{"formula": "CsBaBr₃", "sg": "Pnma", "xc": "LDA", "remark": "doubtful: it includes the strain energy of another functional's geometry", "ΔH_f [eV per atom]": -2.26}